First-principles data

[BLYP] AlGa₃O₈Zn₂ [R3̄m] (remark: doubtful: it includes the strain energy of another functional's geometry): formation enthalpy = -2.1 eV/atom